Sn_3 cluster on the bare buckled-dimer Ge(100) surface in its p(2×2) cell (lowest form found, unreacted with the surface) was studied in rev-vdW-DF2 (remark: the same calculation in r2SCAN+rVV10 missed its lab check; the flat form isn't level), where its −E_form per atom of the adsorbed cluster, relative to isolated adatoms (positive = stable) equals 0.31 eV and its dissociation energy for loss of one atom as an isolated adatom equals 0.41 eV. Within HSE06, a N–Sr defect pair (N_O–Sr_Hf) in ordered Hf0.5Zr0.5O2 in Pc, monoclinic (polar orthorhombic phase, Hf and Zr in alternate (001) planes, charge +2, spin 1/2, on the O site with 2 Hf and 1 Zr at a mean 2.11 Å, about C1 symmetry, nucleus: O with 1 N at 1.32 Å, 1 Hf at 2.17 Å, 1 Zr at 2.44 Å and 1 Sr at 2.49 Å, 1.32 Å from the atom with the most spin) is found to have a p-orbital spin population in the atom's PAW sphere of 0.136 electrons. Within LAK on r²SCAN+rVV10 geometries, 2H-WSe2 (P63/mmc) with Ru on 4.17% of the W sites (6.7×10²⁰ cm⁻³) (bulk layered crystal, periodic array of neutral dopants, at the undoped r2SCAN+rVV10 lattice, site symmetry mm2, no spin-orbit coupling) (remark: not checked against measurements; another form is close in energy, and other methods may prefer it) is found to have a shift of the lowest split CBM level upon doping of -0.276 eV, an unfolding weight of the lowest-energy CBM sublevel of 14 %, a doping-induced shift of the second-lowest level of the split conduction band edge of -0.120 eV, a CB-edge spectral weight in the 2nd-lowest split level of 18 %, a dopant-induced energy shift of the third-lowest level arising from conduction-band-edge splitting of -0.007 eV and a w3 of the split conduction band minimum of 36 %. Within RPBE on r²SCAN geometries, Ir incorporated on the Hf sublattice in HfN in Fm-3m, cubic (remark: not checked against measurements) is found to have an Ir impurity formation energy, referenced to bulk Ir and bulk Hf of 4.47 eV. Within HSE06 on r²SCAN+rVV10 geometries, HfO2 (polar orthorhombic, No. 29) doped with Si and Ti on 3.12% and 3.12% of the cation sites respectively (stress-free, one quasi-random Hf30SiTiO64 cell, uniform polarization reversal through the tetragonal structure) (remark: the tetragonal structure is distorted) is found to have a calculated E_gap (at the transition state) of 4.9 eV. Within transition-state theory on r²SCAN+rVV10 with PBEsol's prefactor, a single magnesium adatom at a close-packed step of Ta(110) (remark: this method missed its lab check on barriers; the program warned about an electronic state; the slab's magnetism may be an artefact; only a scale, as the barrier is under 3 kT) is found to have a terrace site-to-site jump frequency per path at 250 °C of 1.4e+11 s⁻¹ and a terrace site-to-site jump frequency per path at 400 °C of 2.5e+11 s⁻¹. Within HSE06 on r²SCAN+rVV10 geometries, antipolar orthorhombic Pbca ZrO2 with a cerium cation fraction of 12.5% (clamped to the polar phase's (111) plane at +2% biaxial strain, in its own lowest orientation, one quasi-random Zr28Ce4O64 cell) (remark: not checked against measurements) is found to have a total energy relative to the ferroelectric orthorhombic (Pca2_1) film of 16.1 meV per formula unit. the reaction [SiO2(OH)2]²⁻ + C7H6O3 ⇌ [SiO(C7H4O3)(OH)2]²⁻ + H2O in aqueous solution (ligand, in any protonation state: salicylate) was studied in ωB97M-V/C-PCM//B3LYP-D4 with no outer waters (remark: not checked against measurements, and ωB97M-V/SMD's mean absolute error on binding constants is 9.3 log units), where its decadic logarithm of Keq at 25 °C equals 16.5. A surface N atom (bonded to 2 Si, and to C of the adsorbate; 0.3 Å below the adsorbate-free surface's top heavy atom) beside intact adsorbed Ru(EtCp)2 on β-Si3N4 (0001) surface without adsorbates (coverage 0.67 per nm²) was studied in HSE06 ΔSCF on r²SCAN+rVV10 geometries (remark: its lab check passed, but had no case like this; the surface is metastable, as it has a lower form; partly dissociated, with a bond stretched by over 18%), where its N 1s core ionization energy (relative to the vacuum level of the surface with no adsorbate, calibrated using one experimental peak) equals 402.90 eV and its N 1s BE shift from the substrate signal equals 0.24 eV. the reaction CH3NCHCCH2* → CH2CCHNCH2* + H* on Al/Cu-terminated θ-CuAl2(101) was studied in r²SCAN+rVV10//rev-vdW-DF2 (remark: the same calculation in rev-vdW-DF2 missed its lab check), where its reaction barrier measured from the adsorbed reactant equals 1.40 eV. Within r²SCAN on HSE06 geometries, a Mg–Ti defect pair (Mg_Zr–Ti_Zr) in m-ZrO2 (charge -1, spin 1/2, about C1 symmetry, nucleus: Ti with 7 O at 1.78 to 2.51 Å, part of the defect, 4.22 Å from the atom with the most spin) (remark: not checked against measurements; this charge is never the stable one) is found to have a ⁴⁷Ti quadrupolar coupling constant of 21.0 MHz. A Mg–W defect pair (Mg_Hf–W_Hf) in monoclinic HfO2 (charge +1, spin 1/2, about C1 symmetry, nucleus: W with 7 O at 1.80 to 2.24 Å, part of the defect, 3.7 Å from the atom with the most spin) was studied in DD-PBE0 on HSE06 geometries (remark: transition-metal guests' couplings missed their lab check; this charge is never the stable one; the isotropic part lacks core polarization), where its dipolar hyperfine constant T(¹⁸³W) (A∥ = A_iso + 2T) equals 0.03 MHz. The ligand transfer F* + SiCl4 → Cl* + SiFCl3, which hands Cl to a top Sc atom (originally bonded to 5 F) on ScF3(100) slab at its fivefold-coordinated site (1.62 nm² cell) was studied in transition-state theory on HSE06-D3(BJ)//r²SCAN+rVV10 (remark: r2SCAN+rVV10 missed its lab check on barriers), where its lg(r/s⁻¹) per free surface site at 150 °C, starting from the gas at a pressure of 1 Torr equals 3.4, its lg(r/s⁻¹) per free surface site at 250 °C, starting from the gas at a pressure of 1 Torr equals 2.9, its lg(r/s⁻¹) per free surface site at 350 °C, starting from the gas at a pressure of 1 Torr equals 2.5, its log10 of the rate constant (s⁻¹) from the adsorbed state at 150 °C equals 7.3, its log10 of the rate constant (s⁻¹) from the adsorbed state at 250 °C equals 8.1 and its log10 of the rate constant (s⁻¹) from the adsorbed state at 350 °C equals 8.7. A C–F defect pair (C_Si–F_C) in 4H-SiC (4H polytype, charge -1, on the C site with 4 Si at 1.88 to 1.90 Å and the Si site with 4 C at 1.89 to 1.90 Å, atom: C with 3 C at 1.61 to 1.62 Å, part of the defect) was studied in r2SCAN, where its ground-state Bader charge of C equals -0.28 e. Within r²SCAN-D4//ωB97X-D3(BJ), gaseous SbCl2(NEtMe) (name: dichloro(ethylmethylamido)antimony) (remark: not checked against measurements; the ion is at best metastable) is found to have an adiabatic IE of 7.78 eV. non-centrosymmetric orthorhombic Pca21 HfO2 with Se on 1.56% of the anion positions (stress-free, Hf32O63Se cell, uniform polarization reversal through the tetragonal structure) was studied in r²SCAN+rVV10 (remark: the tetragonal structure is no minimum here, so the path may pass by others), where its volume per cation site at the transition state equals 33.77 Å³ and its calculated E_gap (at the transition state) equals 3.9 eV. Within harmonic transition-state theory on r²SCAN+rVV10//rev-vdW-DF2, the reaction Si3H8* → SiH3SiH2* + SiH3* on Co/Si-terminated CoSi(100) precovered with 8.5 Cl per nm² (1.17 nm² cell) (remark: the same calculation in rev-vdW-DF2 missed its lab check on clean surfaces' barriers; the surface itself rearranges; the layer rearranges into a higher form than its reference, and a lower one may exist; the energy of spin polarization is rev-vdW-DF2's; no saddle, and the path may rise further; the slab's lower magnetic state isn't used) is found to have a log10 kb (s⁻¹ per site, unit coverages) at 300 °C of -3.3. Within harmonic transition-state theory on RPBE//rev-vdW-DF2, the reaction SiH3CH3* → CH3* + SiH3* on Si-terminated tetragonal WSi2(112) precovered with 4.8 CH3 per nm² (1.24 nm² cell) (remark: the surface itself rearranges; the layer rearranges into a higher form than its reference, and a lower one may exist; DFT didn't follow the whole path; further bonds break past the saddle) is found to have a log10 kb (s⁻¹ per site, unit coverages) at 300 °C of 4.1 and a decadic logarithm of the reactive sticking coefficient at 300 °C in the absence of blocking by the layer of -30.2. Within BEEF-vdW on rescaled rev-vdW-DF2 geometries, out-diffusion of F at the C54-TiSi2(131) surface terminated by both Si and Ti (axes a < b < c, the most weakly bound atom of an adsorbed layer of 9.5 F atoms/nm² (7 per cell), with the others left on the surface, from its most stable site 2.15 to 4.3 Å deep to that up to 2.15 Å deep) (remark: not checked against measurements; metastable, as a structure with a displaced host atom lies lower; the saddle leads to a state with a displaced host atom; not the effective barrier, as the route passes a lower minimum that would trap the atom) is found to have a saddle-point energy relative to the initial site, ZPE not included of 0.81 eV. (001)-oriented polar orthorhombic Hf0.5Zr0.5O2 (space group Pca2_1) between short-circuited (110)-oriented molybdenum electrodes (8 cation planes thick, ordered alloy, bcc Mo strained to fit the film, abrupt single-domain model, polarization counted from cubic fluorite, with Mo in place of all the outermost cations and 1 O added for each outermost cation at its top interface, polarized toward the top interface, at the interface that the polarization points toward) was studied in r²SCAN+rVV10 (remark: not checked against measurements; the film reconstructed here), where its areal density of contacts between oxygen in the film and molybdenum in the electrode equals 27.8 per nm², its closest O(film)···Mo(electrode) contact equals 1.98 Å, its mean contact distance between the film's oxygen and the electrode's molybdenum atoms equals 2.10 Å, its interfacial density of contacts between film Mo and electrode Mo atoms equals 20.2 per nm², its length of the closest film–electrode Mo···Mo contact equals 2.65 Å and its mean separation of contacting Mo atoms, one in the film and one in the electrode equals 3.17 Å. Within r2SCAN, Nb diffusion in bulk hcp Ru (remark: this method missed its lab check) is found to have a Q (formation + migration) of 5.06 eV. Within TASK, Ga-on-As defect near the interface of Al2O3 on an As-terminated GaAs(001) substrate (1.5 Å into the GaAs from interface 2, the lower As-terminated (001) face of GaAs against Al2O3, at a site bonded to 1 Al + 1 As + 2 Ga) (remark: one site in one model; includes a wider rearrangement of the stack; the same calculation in HSE06 missed its lab check) is found to have a U_eff (q = -1) of 0.55 eV. Within r2SCAN, interstitial Co in amorphous Y2Si2O7 (charge 0, mean over cells) (remark: a learned potential made the glass) is found to have a Bader atomic charge of Co at the migration starting point of 0.20 e, a M_tot (initial state of migration) of 1 μB, a nearest-neighbour distance of Co in the initial state of migration of 1.88 Å and an E_strain(IS) of the amorphous host, migration of 3.65 eV. Within harmonic transition-state theory on r²SCAN+rVV10//rev-vdW-DF2, the reaction Rh(cyclo[CCH2CH2CHCHCH2CH2CH])* → Rh* + cyclo[CCH2CH2CHCHCH2CH2CH]* on Rh(100) (remark: the same calculation in rev-vdW-DF2 missed its lab check on barriers) is found to have a log₁₀ of the forward rate constant kf (s⁻¹) at 200 °C of 1.8, a log₁₀ of the forward rate constant kf (s⁻¹) at 300 °C of 3.9, a log₁₀ of the forward rate constant kf (s⁻¹) at 400 °C of 5.3 and a log10 kb (s⁻¹ per site, unit coverages) at 300 °C of 4.4. Within ωB97M-V//r²SCAN+rVV10, acetylacetone (enol) adsorbed on bare amorphous Al2O3 (coverage 0.90 per nm², intact) (remark: not checked against measurements; one small patch, and a learned potential made the glass; at best metastable, as a reacted form is lower in r2SCAN+rVV10) is found to have an adsorption energy E_ads (negative = exothermic) of -2.34 eV. The reaction BH3(g) + H* → BH2* + H2(g) (exchange with a surface group; the two bonds swap partners) at a surface Si atom at a step's edge on H-passivated Si(001)-(2×1) with nonrebonded SB step edges (4.73 nm² cell) was studied in HSE06-D3(BJ)//r²SCAN+rVV10 (remark: not checked against measurements; a higher saddle may lie on the way; the saddle covers only a later part of the step; the saddle covers only part of the step), where its reverse barrier from the adsorbed products equals 0.12 eV. Within PBEsol, the band of the twist of CH2 bonded to C and N (mixed with the wag of CH2 bonded to C and N; the higher in wavenumber of 2 such; one mode per cell) at the reacting site before the step (O)2Hf(NEtMe)2* + H2O → (O)2Hf(NEtMe)(OH)* + HNEtMe (earlier: Hf(NEtMe)4 binds at O-H and loses NEtMe as HNEtMe, then the grafted group loses NEtMe as HNEtMe to another O-H) on OH-terminated amorphous SiO2 (4.1 OH nm⁻²) (1.5 nm² cell) (remark: not checked against measurements; one small patch, and a learned potential made the glass; rough, from few k-points) is found to have a sum of the two in-plane components of the infrared intensity per cell of 6.0 km/mol. an individual Mg adatom at the Ir(111) B-step with triangular microfacets was studied in transition-state theory on r²SCAN+rVV10 (remark: this method missed its lab check on barriers; the program warned about an electronic state; only a scale, as the barrier is under 3 kT), where its terrace site-to-site jump frequency per path at 400 °C equals 2.7e+11 s⁻¹. Within RPBE, diffusion of the pair of substitutional S and a vacancy on Al sites along the Σ3 (112)[1-10] symmetric tilt grain boundary in CsCl-type RuAl (remark: not checked against measurements; the defect's lowest form includes an antisite, and might come apart; a lower path may exist) is found to have a migration energy barrier in the [1-10] direction of 2.29 eV and a migration energy barrier in the [11-1] direction of 3.23 eV. CO adsorbed on bare C(100)-(2×1), symmetric-dimer reconstruction (coverage 0.99 per nm², intact) was studied in ωB97M-V//r²SCAN+rVV10 (remark: the same calculation in r2SCAN+rVV10 missed its lab check), where its adsorption energy E_ads (negative = exothermic) equals -1.13 eV. An O atom (bonded to 1 In, 2 Ga and 1 Zn; to 2 In and 1 Zn without the defect; 2.91 Å from the defect) at interstitial H (charge -1; as a hydroxyl; nearest metals Ga at 2.4 Å, Zn at 2.5 Å, In at 2.6 Å, Zn at 2.8 Å and Zn at 2.8 Å) in amorphous oxide with a metal composition of In:Ga:Zn = 1:3:2 was studied in r2SCAN (remark: such values missed their lab check; a learned potential made the glass; metals trap two of the electrons, and in HSE06 such forms are almost never as stable as charge +1), where its C_Q(¹⁷O) equals 3.47 MHz and its η (EFG) equals 0.61. bond scission in SiH3CH3* to give CH3* and SiH3* on Si-terminated CoSi2(111) with a pre-existing Co adlayer of 5.4 atoms per nm² (1.12 nm² cell) was studied in harmonic transition-state theory on r²SCAN+rVV10//rev-vdW-DF2 (remark: the same calculation in rev-vdW-DF2 missed its lab check on clean surfaces' barriers; may include the slab's own magnetism; the program warned about an electronic state; only an estimate, as no saddle converged), where its log10 kb (s⁻¹ per site, unit coverages) at 300 °C equals 1.8.